Calculated properties

bare Mo(110), reaction butanal → C4H7O* + H* (by C-H scission), 1.12 nm² cell by r²SCAN+rVV10 (remark: not checked against measurements) => reaction energy with the products still adsorbed, referenced to the separated reactants -2.87 eV
conversion of adsorbed CH3CHC(O)CHCCHCHCH and adsorbed oxygen into adsorbed CH3CHC(O)CHCCHCHC and adsorbed OH on Ru(0001) by RPBE//rev-vdW-DF2 (remark: not checked against measurements) => reaction energy at infinite separation of the adsorbed species 0.41 eV
the reaction SiH3N(C(CH3)(NCH(CH3)2))(CH(CH3)2)* → iPr-amd* + SiH3* on Si-terminated NiSi2(111), iPr-amd: N,N'-diisopropylacetamidinate by optB88-vdW//rev-vdW-DF2 (remark: not checked against measurements) => reaction energy at infinite separation of the adsorbed species -1.03 eV
amorphous Al2O3 surface with an OH density of 7.2 nm⁻², reaction O-H* + SiHCl3 → O-SiCl3* + H2, 1.11 nm² of surface per supercell by ωB97M-V//r²SCAN+rVV10 (remark: not checked against measurements; one patch of a glass that a learned potential made; other bonds change too; the slab has a lower form) => reaction energy with the products still adsorbed, referenced to the separated reactants -1.40 eV, net reaction energy with reactants and products at infinite separation -1.37 eV, gaseous product desorption energy 0.03 eV
amorphous SiO2 with 4.1 OH per nm², reaction O-[C4H12NSi]* + Hf(OtBu)4 → O-Hf(OtBu)3* + [C4H12NSi]OtBu (Hf(OtBu)4 = tetrakis(tert-butoxo)hafnium) at a full inhibitor layer of bis(dimethylamino)dimethylsilane (bound by SiMe2(NMe2)2 + H* → SiC4H12N* + C2H7N; 2.1 per nm²), less one molecule per cell,, 1.45 nm² cell by optB88-vdW//r²SCAN+rVV10 (remark: not checked against measurements; one patch of a glass that a learned potential made; the reference layer relaxed to a lower form; the slab has a lower form) => reaction energy with the products still adsorbed, referenced to the separated reactants -0.57 eV, net reaction energy with reactants and products at infinite separation 0.06 eV
the reaction cyclo[C(CHC)CCHCHCH]* → cyclo[C(CHC)CCCHCH]* + H* on Al-terminated RuAl(100) by r²SCAN+rVV10//rev-vdW-DF2 (remark: not checked against measurements) => reaction energy at infinite separation of the adsorbed species 0.39 eV
otherwise clean Si(001)-2×1, strained by −3.0% in its plane, reaction H* + H* → H2(g) (recombinative desorption) at neighbouring atoms of two dimers in one row (Si-H and Si-H), 2.22 nm² cell by r²SCAN+rVV10 (remark: not checked against measurements; a state with two lone dangling bonds may have a lower, spin-polarized form) => reaction energy ΔEr to the isolated products 1.80 eV, ΔE_rxn (adsorbed products, before desorption) 1.73 eV, ΔE_des of the gaseous product 0.07 eV
decomposition of TiF2* into TiF* and F* over Si/Ti-terminated TiSi2(131) in the C54 phase (lattice constants ordered a < b < c) by r²SCAN+rVV10//rev-vdW-DF2 (remark: this method puts whole depositions too far uphill) => reaction energy at infinite separation of the adsorbed species 0.97 eV
OH-covered wurtzite CoO(0001) (5.7 bridging OH/nm²) as a model for the native oxide on Co, reaction O-H* + Ru(EtCp)2 → O-Ru(EtCp)* + EtCpH (Ru(EtCp)2 = bis(ethylcyclopentadienyl)ruthenium) at a full inhibitor layer of acetylacetone (enol) (bound by Hacac + OH* → C5H7O2* + H2O; 2.8 per nm²), less one molecule per cell,, 1.40 nm² of surface per supercell by r²SCAN+rVV10 (remark: not checked against measurements; other bonds change too) => reaction energy with the products still adsorbed, referenced to the separated reactants 1.31 eV, net reaction energy with reactants and products at infinite separation 2.40 eV
surface reaction Al(CH3)F_ads → Al(CH3)_ads + F_ads on NiAl(110), Al/Ni termination by rev-vdW-DF2 (remark: this method puts whole depositions too far uphill) => reaction energy at infinite separation of the adsorbed species 0.78 eV
otherwise clean Si(001)-2×1, with one Sn atom in the nearest like top site that isn't bonded to the site, reaction Cl* + H* → HCl(g) (recombinative desorption) at the two atoms of one dimer (Si-Cl and Si-H), 2.36 nm² cell by rev-vdW-DF2//r²SCAN+rVV10 (remark: not checked against measurements) => reaction energy ΔEr to the isolated products 2.63 eV
dissociation of adsorbed CH3CH2CH2 into adsorbed CH3CH2CH and H on Rh(111) by RPBE//rev-vdW-DF2 (remark: not checked against measurements) => reaction energy at infinite separation of the adsorbed species -0.45 eV